When a surface Mo atom (bonded to 2 O and 10 Mo, and to O of the adsorbate; 1.1 Å below the adsorbate-free surface's top heavy atom; one of 2 alike) beside intact adsorbed MoO2Cl2 on Mo(110)-(2×1) with 0.5 ML of O in threefold hollow sites (adsorption density 0.89 nm⁻²) is calculated with r²SCAN+rVV10 (remark: partly dissociated, with a bond stretched by over 18%), the shortest Mo–O bond length is 2.02 angstrom, the longest Mo–O bond is 2.06 angstrom, the min. Mo-Mo bond distance is 2.61 angstrom, the Mo-Mo bond length (max) is 3.18 angstrom and the substrate–adsorbate bond distance d(Mo–O) is 2.49 angstrom.
We ran r²SCAN+rVV10 on a Mo atom (in MoO2; bonded to 2 O, and to 2 O of the surface) of the adsorbed product of the step O-H* + O-MoO2Cl* → (O)2MoO2* + HCl (earlier: MoO2Cl2 binds at O-H and loses Cl as HCl) on a-InGaZnO4 functionalized with OH at 6.9 groups/nm² (adsorption density 0.86 nm⁻²) (remark: one small patch, and a learned potential made the glass; the surface is metastable, as it has a lower form; the product may have lower forms) and found that its shortest Mo–O bond length is 1.69 angstrom, its longest Mo–O bond is 1.73 angstrom, its d_min(Mo_ads–O_surf) is 1.84 angstrom, its largest Mo(adsorbate)–O(surface) bond distance is 1.85 angstrom and its height relative to the topmost heavy atom of the surface before adsorption is 0.1 angstrom.